DFT results

With OFR2, we obtain for Ca2Pd3Sn2 [R3m] a mean density of states in a window of roughly ±0.2 eV centred on EF of 0.558 states/eV per atom.
With HSE12s+SOC, we obtain for CuRu [I4_1/amd] a mean density of states in a window of roughly ±0.2 eV centred on EF of 0.799 states/eV per atom and a mean Fermi speed of 3.772 10⁵ m/s.
Calculations on AgPdP [F-43m] with HSE12s yield a mean density of states in a window of roughly ±0.2 eV centred on EF of 0.428 states/eV per atom and a mean Fermi speed of 9.272 10⁵ m/s.
With DFT-PBEsol, we obtain for Hf2GaC [R-3m] (-0.75% uniaxial strain along [11-20]) a mean density of states in a window of roughly ±0.2 eV centred on EF of 0.280 states/eV per atom, a mean Fermi speed of 6.257 10⁵ m/s, a ΔE vs. the undeformed cell of 0.722 meV/atom and a tension-positive uniaxial stress of -1.966 GPa.
Calculations on C2TiW2 [Immm] with HSEsol+SOC yield a mean density of states in a window of roughly ±0.2 eV centred on EF of 0.325 states/eV per atom.
With DFT-HSE06, we obtain for Cu2Ge2STe3 [R3m] (remark: doubtful) a mean density of states in a window of roughly ±0.2 eV centred on EF of 0.452 states/eV per atom.
Calculations on AgCu2I4 [P-42m] (+2.4% biaxial strain in the (001) plane, other dimensions held) with PBEsol+D3(BJ) yield a mean density of states in a window of roughly ±0.2 eV centred on EF of 0.905 states/eV per atom.
Calculations on Cu3AuSn2 [P-3m1] with MS0 yield a mean density of states in a window of roughly ±0.2 eV centred on EF of 0.335 states/eV per atom.
Calculations on BFe [P-6m2] (+1.5% biaxial strain in the (11-20) plane) with SCAN yield a mean density of states in a window of roughly ±0.2 eV centred on EF of 0.407 states/eV per atom, a mean Fermi speed of 3.890 10⁵ m/s, a ΔE vs. the undeformed cell of 7.209 meV/atom and a mean in-plane stress (negative in compression) of 9.377 GPa.
With mBEEF, we obtain for Bi2BrO4Sm [P4/mmm] a mean density of states in a window of roughly ±0.2 eV centred on EF of 0.574 states/eV per atom, a spin polarisation in the vicinity of the Fermi level of 100 % and a largest single-site spin moment (m_max) of 5.034 μB.
Calculations on Ge5Pb4Sn [R3m] with r2SCAN+rVV10 yield a mean density of states in a window of roughly ±0.2 eV centred on EF of 0.121 states/eV per atom.
Calculations on AgCd3 [Cmmm] with DFT-HSE06 yield a mean density of states in a window of roughly ±0.2 eV centred on EF of 0.249 states/eV per atom and a mean Fermi speed of 12.28 10⁵ m/s.
Calculations on AsBa4Sb [P4/mmm] (on the lattice of Sr4SbAs) with DFT-r2SCAN yield a mean density of states in a window of roughly ±0.2 eV centred on EF of 0.540 states/eV per atom, a direction-averaged Drude plasma frequency of 2.307 eV, a free-carrier plasma energy in the ab plane of 2.274 eV, an intraband plasma frequency ωp (E ∥ c) of 2.371 eV, a directionally averaged resistivity–mean free path product of 38.75 10⁻¹⁶ Ω m² and an ab-plane ρ × λ of 38.39 10⁻¹⁶ Ω m².
Calculations on NiSi [Pmmn] (+4.5% shear strain between [010] and [100]) with SCAN yield a mean density of states in a window of roughly ±0.2 eV centred on EF of 0.261 states/eV per atom, a mean Fermi speed of 5.983 10⁵ m/s, a ΔE vs. the undeformed cell of 9.130 meV/atom and a shearing stress of 5.811 GPa.
With DFT-r2SCAN, we obtain for B2FeMn [Amm2] a mean density of states in a window of roughly ±0.2 eV centred on EF of 0.354 states/eV per atom, a mean Fermi speed of 4.354 10⁵ m/s, a spin polarisation in the vicinity of the Fermi level of -17.86 % and a largest single-site spin moment (m_max) of 2.563 μB.
With DFT-r2SCAN, we obtain for Ag2MgY [Fm-3m] a mean density of states in a window of roughly ±0.2 eV centred on EF of 0.697 states/eV per atom, a mean Fermi speed of 5.326 10⁵ m/s, a direction-averaged Drude plasma frequency of 5.408 eV and a directionally averaged resistivity–mean free path product of 10.78 10⁻¹⁶ Ω m².
Calculations on AgAlAu2 [Cm] (on the lattice of MgAu2Al) with DFT-HSE06 yield a mean density of states in a window of roughly ±0.2 eV centred on EF of 0.259 states/eV per atom and a mean Fermi speed of 11.20 10⁵ m/s.
Calculations on Au2Cu [I4/mmm] with optB88-vdW (remark: doubtful: it relaxed to a cell whose proportions differ from the given one's by over 8%) yield a mean density of states in a window of roughly ±0.2 eV centred on EF of 0.282 states/eV per atom and a mean Fermi speed of 11.38 10⁵ m/s.
With DFT-HSE06, we obtain for Zr4InGa [I422] a mean density of states in a window of roughly ±0.2 eV centred on EF of 0.808 states/eV per atom.
With DFT (LDA), we obtain for Rh5W3 [Amm2] (at 1.5 GPa) a mean density of states in a window of roughly ±0.2 eV centred on EF of 0.799 states/eV per atom.
With SG4, we obtain for B4InNSb4 [R3m] a mean density of states in a window of roughly ±0.2 eV centred on EF of 0.088 states/eV per atom.
With DFT-r2SCAN, we obtain for IrRh2 [Immm] a mean density of states in a window of roughly ±0.2 eV centred on EF of 1.068 states/eV per atom, a mean Fermi speed of 5.078 10⁵ m/s, an isotropic shear modulus μ (Hill approximation) of 186.9 GPa, a Hill-averaged Young's modulus of 468.1 GPa, an isotropic Poisson ratio (VRH) of 0.252 and a vL (polycrystal) of 5.972 km s⁻¹.
With DFT-PBEsol, we obtain for HfMgPtZn [F-43m] a mean density of states in a window of roughly ±0.2 eV centred on EF of 0.452 states/eV per atom, a mean Fermi speed of 4.301 10⁵ m/s, an isotropic shear modulus μ (Hill approximation) of 49.47 GPa, a Hill-averaged Young's modulus of 132.2 GPa, an elastic constant C11 of 166.1 GPa and an elastic constant C12 of 118.4 GPa.
With optPBE-vdW, we obtain for 3R-TaS2 [R3m] a mean density of states in a window of roughly ±0.2 eV centred on EF of 0.817 states/eV per atom and a mean Fermi speed of 2.460 10⁵ m/s.